Simulation summary

* amorphous oxide of Ga and Zn in the atomic ratio 1:2, O atom (neighbours Ga at 1.83 Å (which has 5 O), Zn at 1.88 Å (4 O), Zn at 1.94 Å (4 O)), pristine, quenched model 6, 1 eV broadening, energies calibrated against the measured ZnO peak: r2SCAN with half a core hole (remark: such values missed their lab check; a learned potential made the glass) X-ray absorption onset E_onset at the O K edge (0.25 Mb criterion) 532.06 eV, centre of gravity of the oxygen K-edge X-ray absorption spectrum over 528–548 eV 539.18 eV, 1st peak energy in O K-XANES (of 3 peaks) 534.5 eV, hν at the 2nd of 3 O K-edge absorption maxima 538.3 eV, O K-edge absorption peak energy (3rd of 3 peaks) 544.5 eV
* zero-bias junction of FE Hf0.5Zr0.5O2(001) (Pca2_1) with N-terminated WN(0001) on both sides, 8 cation layers, ordered cation arrangement, NiAs-type WN pseudomorphic to the film, single ferroelectric domain, abrupt junctions, P relative to centrosymmetric cubic fluorite: PBEsol on r2SCAN+rVV10 geometries (remark: not checked against measurements; the electrode is strained by up to 7.2%; the relaxation didn't fully converge; an electrode reconstructed) out-of-plane electric field E_film (negative if opposed to the polarization P) 10.4 MV/cm
* rutile GeO2 (P42/mnm), Zn on Ge's site, net spin 1 μB at charge -1 and 0 μB at charge -2: HISS + one-dimensional multiphonon theory with HSE06 coupling (remark: other routes probably dominate; such values missed their lab check badly, and real capture can be far faster) direct multiphonon hole capture cross-section at room temperature, charge state -2 1.7e-22 cm²
* α-cristobalite SiO2(101) slab bearing 4.9 single silanols (≡Si-OH) per square nanometer of surface, band of the O-H stretch of hydrogen-bonded OH bonded to Si (the lower in wavenumber of 2 such; one mode per cell) at the reacting site after the step O-SiMe3* + SiH2(NEt2)2 → O-SiH2(NEt2)* + SiMe3(NEt2) (earlier: SiMe3(NMe2) binds at O-H and loses NMe2 as HNMe2), in-plane cell area of 1.6 nm²: rev-vdW-DF2 (remark: not checked against measurements; the product may have lower forms) IR intensity per cell from the dynamic dipole normal to the surface 670 km/mol
* amorphous 5:1:3 indium-gallium-zinc oxide, In atom (bonded to 5 O; to 6 O without the defect; 2.29 Å from the defect) at an O vacancy holding one H (charge +1; as H on metal; the missing O was bonded to 1 In, 1 Ga and 1 Zn; nearest metals Ga at 1.7 Å, Zn at 1.8 Å, In at 2.3 Å, Zn at 3.4 Å and In at 3.5 Å): r2SCAN (remark: not checked against measurements; a learned potential made the glass; without the cell's charged background, about 0.2 eV higher per unit of positive charge; with the core hole its sign may differ) In 1s BE shift (initial state only) vs. mean In BE of the defect-free film 0.14 eV, defect-induced initial-state shift in the In 1s binding energy of the same atom 0.59 eV
* MoCl5 adsorbed on Ge(100)-(2×1), with one Cl on each dimer atom, coverage 0.78 per nm², intact: r2SCAN+rVV10 (remark: not checked against measurements) adsorption energy E_ads (negative = exothermic) -0.40 eV
* BH2OC(CF3)(CHC(CF3)(O))(a) → BHOC(CF3)(CHC(CF3)(O))(a) + H(a) on iridium(211): rev-vdW-DF2 (remark: the barrier may be far too high, as the path may not begin at the reactant's lowest pose) total net Bader charge of the adsorbed species in the TS geometry -0.66 e
* single adsorbed titanium atom on (110)-oriented molybdenum strained 3% in biaxial tension: PBEsol (remark: the same calculation in r2SCAN+rVV10 missed its lab check on metal adatoms) adsorption energy referenced to the isolated gas-phase atom (negative if bound) -5.658 eV
* the aqueous cleavage of the Si-O bond of Si(OSiH3)F2-OSiH3 (a cluster model of SiO2) by HF2⁻, 4 further explicit waters, etchant at 1 mol/L, associative path: LC-ωPBE-D3(BJ)/SMD//B3LYP-D4 (remark: this method missed its lab check) relative Gibbs energy of the pre-reactive complex (25 °C, separated reactants as zero) 31.9 kJ/mol, relative free energy ΔG of the adduct IM1 at 25 °C (separated reactants taken as zero) 4.9 kJ/mol, Gibbs energy change from the separated reactants to transition state 2 (formation of the Si–F bond accompanied by hydrogen transfer) at 25 °C 30.9 kJ/mol, Gibbs free energy of the second intermediate (adduct) relative to the separated reactants at 25 °C 2.4 kJ/mol, ΔG(separated reactants → adduct IM3) at 25 °C -2.2 kJ/mol, Gibbs free energy change at 25 °C on going from the separated reactants to transition state 4 (breaking of the Si-O bond) 20.3 kJ/mol
* the reaction Si(CH3)3(OCH(CH2N(CH3)2)(CH3))* → dmap* + Si(CH3)3* on Ni(111), dmap: 1-dimethylamino-2-propoxide: r2SCAN+rVV10//rev-vdW-DF2 (remark: not checked against measurements) reaction energy for separately adsorbed reactants and products -0.39 eV
* clean (111) surface of copper, N atom (bonded to 2 C and Zr; N-C 1.45 Å, N-Zr 2.08 Å) of intact adsorbed Zr(NMe2)4, adsorbate coverage of 0.67 per nm²: r2SCAN on r2SCAN+rVV10 geometries Bader effective charge of nitrogen in the ground state -1.27 e
* gaseous BMe2Ph, name: dimethyl(phenyl)borane: ωB97X-D3(BJ) Hirshfeld partial charge on boron 0.19 e, Hirshfeld group charge of each methyl ligand -0.07 e, net Hirshfeld charge of the phenyl ligand -0.06 e
* tetragonal (P42/nmc) ZrO2 with S on 1.56% of the anion sites, fully relaxed Zr32O63S supercell: r2SCAN (remark: not checked against measurements; the tetragonal cell is distorted, and is tetragonal only on average) ⟨ε_∞⟩ 5.10
* insertion CuI(g) + SiCl2(g) → Cu(SiCl2I)(g): ωB97X-D3(BJ) Hirshfeld partial charge on Cu in the reaction product 0.30 e, Hirshfeld partial charge on Si in the reaction product 0.07 e
* perovskite CaTiO3 with 2 K for Ca and 1 O vacancy per 8 formula units, lowest in energy of the configurations tested, no applied stress, space group Pm, referred to pseudocubic axes a ≤ b ≤ c: PBEsol on r2SCAN+rVV10 geometries (remark: this method missed its lab check) electronic contribution to the permittivity along a 5.94, electronic dielectric constant ε_∞ along b 6.07, ε_∞ along c 5.93
* amorphous oxide of In and Zn in the atomic ratio 2:1, O atom (bonded to 3 In; to 4 In without the defect; 2.46 Å from the defect) at an O vacancy holding one H (charge -1; as H on metal; the missing O was bonded to 4 In; nearest metals In at 2.0 Å, In at 2.2 Å, In at 2.3 Å, In at 2.6 Å and Zn at 3.5 Å): LAK on r2SCAN geometries (remark: such values missed their lab check; a learned potential made the glass; it may ionize in a larger cell; metals trap two of the electrons, and in HSE06 such forms are almost never as stable as charge +1) C_Q(¹⁷O) 3.99 MHz
* m-ZrO2, Be_Zr defect, overall spin moment 1 μB when the defect charge is -1, 0 μB when it is -2: DD-r2SCAN + one-dimensional multiphonon theory with HSE06 coupling (remark: it has rearranged away from the named sites; one charge is never the lowest (negative U); the host also self-traps holes; from an extrapolated curve; near or past the s-wave limit, so it only shows fast capture; such values missed their lab check badly, and real capture can be far faster) direct multiphonon hole capture cross-section at room temperature, charge state -2 6e-13 cm²
* CH3CH2OH* → CH2CH2OH* + H* on Ru(0001) precovered with 1.3 dmpd nm⁻², 1.59 nm² cell, dmpd: 2,4-dimethylpentadienyl: r2SCAN+rVV10//rev-vdW-DF2 (remark: the same calculation in rev-vdW-DF2 missed its lab check on clean surfaces' barriers; any barrier to entering the layer is left out) transition-state energy referenced to the vapour-phase reactant -0.24 eV
* O4 Si1 Zr1 (I4_1/amd), F_O defect, charge 0, spin 1/2, about Cs symmetry, nucleus: Zr with 7 O at 2.12 to 2.34 Å, with the most spin: r2SCAN on HSE06 geometries (remark: hardly checked against measurements for such a metal; this charge is never the stable one; much of the isotropic part may be the PAW potential's error; the isotropic part is numerically unsure by about 3 MHz; the orbital term is left out, and may be large; the isotropic part lacks core polarization; in a test radical the isotropic part was over 25% off the all-electron value) isotropic hyperfine parameter a for zirconium-91 117 MHz
* one adsorbed Ga atom on an Hf(0001) substrate: PBEsol distance to the closest Hf atom at the transition state for the easiest surface hop 2.69 Å, height h at the TS of the most favorable hop, above the top atom of the clean surface 2.08 Å, unsigned Hirshfeld spin moment of the adatom in the transition state for the easiest hop 0.00 μB
* fluorinated (-111) face of monoclinic-phase HfO2 carrying 18.3 fluorine atoms per square nanometer, surface F atom (bonded to 3 Hf; 3.6 Å below the adsorbate-free surface's top heavy atom; one of 2 alike) beside intact adsorbed InMe3, adsorbate coverage of 0.76 per nm²: PBEsol ΔSCF on r2SCAN+rVV10 geometries (remark: its lab check passed, but had no case like this; the surface is metastable, as it has a lower form; partly dissociated, with a bond stretched by over 18%; at best metastable, as a reacted form is lower; a bond of the surface opens) F 1s binding energy (referenced to the vacuum level of the adsorbate-free surface, calibrated to one measured line) 692.61 eV
* gas-phase conversion of HfF3I to HfF2I2 via protonolysis by HI with release of HF: ωB97X-D3(BJ) singlet TS entropy relative to isolated reactants (T = 298 K, p = 1 bar) -139.8 J/(mol K), zero-point energy correction to the activation enthalpy from separated reactants (singlet pathway) -0.3 kJ/mol
* zincblende InP, V_In-Se_P associate, charge state -1, total spin 1/2, point group approx. Cs: DD-PBE0 on HSE06 geometries sum of In atomic spin populations 0.04 electrons, sum of P atomic spin populations 0.95 electrons, sum of Se atomic spin populations 0.01 electrons
* 4H-SiC (P6_3mc), P_Si-Cl_C associate, 4H polytype, charge -1, spin 1/2, on the hexagonal site of C and the quasi-cubic site of Si, about C1 symmetry, nucleus: Cl with 2 Si at 2.11 to 2.41 Å, part of the defect, 2.41 Å from the atom with the most spin: r2SCAN on HSE06 geometries (remark: the isotropic part lacks core polarization; in a test radical the isotropic part was over 25% off the all-electron value) ³⁵Cl isotropic HFCC 26.8 MHz, ³⁵Cl dipolar hyperfine constant T (A∥ = a_iso + 2T) 2.82 MHz
* perovskite-phase LaLuO3, monodomain epitaxial (111) film, misfit strain -2%, P21/c symmetry, a ≤ b ≤ c in pseudocubic notation, at 0 K and constant strain: PBEsol (remark: not checked against measurements) out-of-plane differential permittivity averaged over fields from −1 to +1 MV/cm 30.6, out-of-plane polarization change ΔP_⊥ under an applied field of 1 MV/cm 2.62 μC/cm², energy-storage density W at 1 MV/cm normal to the film 1.32 J/cm³
* Al(C2H5)2F adsorbate on NiAl(100), Al-terminated: detailed balance with unit sticking on optB88-vdW//rev-vdW-DF2 (remark: the same calculation in rev-vdW-DF2 missed its lab check on binding energies; some starts fell apart, so it may be short-lived) log₁₀ of the desorption rate coefficient in s⁻¹ at 200 °C -3.9, log₁₀ of the desorption rate coefficient in s⁻¹ at 300 °C 0.0, log₁₀ of the desorption rate coefficient in s⁻¹ at 400 °C 2.7
* diamond (C), Ni_C defect, q = +2, without phonon-carrier scattering: PBEsol (partly with r2SCAN force constants) + T-matrix and Boltzmann transport (remark: the same calculation in r2SCAN missed its lab check on dopants that give free carriers; rough, as it's largely extrapolated to long waves; from a small supercell, whose images affect the defect strongly) lattice part of the thermal conductivity at room temperature with 1 × 10²¹ defects per cm³ 175 W/(m K)
* wurtzite AlN, V_N-Sc_Al associate, charge -1, spin 1, about Cs symmetry, nucleus: Sc with 3 N at 2.11 to 2.16 Å, part of the defect and with the most spin: r2SCAN on HSE06 geometries (remark: not checked against measurements) scandium-45 quadrupole coupling constant (QCC) 12.1 MHz
* bare anatase TiO2(001), etch step COF2(g) → COF (on 1 O and 1 Ti) + F (on 1 Ti) (COF2 breaking its C-F bond), 1.28 nm² cell: r2SCAN+rVV10 (remark: the saddle covers only a later part of the step; the surface is metastable, as it has a lower form) fluorine-carbon distance in the transition-state geometry, for the bond that breaks 1.53 Å, lower-bound estimate of the imaginary harmonic frequency at the transition state 116 cm-1
* beta-Ga2O3, Be_Ga defect, Ga sublattice position coordinated by 4 O atoms, mean separation 1.84 Å, total spin magnetization 1 μB (charge state 0), 0 μB (charge state -1): HSE06 (remark: the carrier changes its orbital on the way; the host also self-traps holes; such barriers missed their lab check, and real ones can be far lower) hole capture barrier from Marcus theory (initial charge state -1) 0.01 eV
* Pd atom inserted into amorphous Ta4N, initially placed in the largest voids and relaxed, averaged over sites: r2SCAN (remark: a learned potential made the glass) atoms-in-molecules (AIM) charge on Pd at the saddle of the easiest diffusion jump -1.23 e, Pd Bader volume in the transition state for the lowest-barrier migration hop 19.9 Å³, magnetic moment of Pd at the easiest hop's saddle 0 μB, distance between Pd and the closest neighboring atom at the saddle point of the lowest-barrier jump 2.46 Å
* adsorbed cyclo-C(CH2CH3)CH2CH2CH2CH on the (100) surface of rhodium: rev-vdW-DF2 shortest C-Rh distance (adsorbate C, surface Rh) 2.14 Å, maximum C-C bond length within the adsorbate 1.53 Å